r2SCAN+rVV10 run on hexagonal H1 Te1 Y1 in P-6m2 finished: magnetic moment = 0.00 μB/atom
r²SCAN run on orthorhombic H2 Na1 O4 V1 in Pnma finished: magnetic moment = 0.00 μB/atom
PBEsol interface line-up with HSE06 oxide band edges run on HfN/HfO2(2.4 nm)/SiO2(0.5 nm) MOS structure whose oxygen plane contains 3 C finished: effective work function = 4.44 eV
PET-OMat corrected by r2SCAN+rVV10, by classical dynamics run on trigonal Cl6 Dy1 Na3 in P-31c, element: Na, temperature: 600, vacancies: 2 finished: activation energy of Na's diffusion with 2% of its sites empty, in dynamics under a potential corrected by DFT = 0.46 eV
r²SCAN run on tetragonal Nb4 Ni1 Si1 Sn2 in I4/mcm (remark: the magnetic order is undecided) finished: magnetic moment = 0.04 μB/atom
GGA-PBE run on tetragonal Cs1 Ni2 P2 in I4/mmm finished: formation energy = -0.51 eV/atom
GGA-PBE run on Ba4BiAs in P4/nmm, (101) surface finished: surface energy = 0.33 J/m2
r2SCAN+D4 run on tetragonal lutetium oxide iodide (LuOI) in P4/nmm, (001)-oriented surface finished: ionization potential = 6.39 eV